Computed values

Hg3Cd3Se5Te in #156 was studied in r2SCAN meta-GGA (remark: without LO-TO splitting), where its top optical phonon equals 187 cm⁻¹. Ta4HfNb3C4 in P1 was studied in GGA-PBEsol, where its energy of formation equals -0.6 eV per atom.